Computed values

Task: estimate the HISS result for an O vacancy near the interface of nitrided SiO2 on 4H-SiC(11-20) (3.4 Å into the amorphous SiO2 from interface 1, at a site bonded to 2 Si) (remark: one site in one model; one charge is only metastable; the same calculation in HSE06 missed its lab check).
Answer: thermodynamic charge-state transition energy (+2/0) measured from the valence band top of 4H-SiC -0.05 eV and thermodynamic charge-state transition energy (+1/0) measured from the valence band top of 4H-SiC -0.63 eV